Computed values

compound & symmetry & system & functional & refractive index at 589 nm including excitonic effects \\
\hline
CuPN2 & I-42d, no. 122 & +0.8% uniaxial strain along [001] & HSE06+BSE & 2.415 \\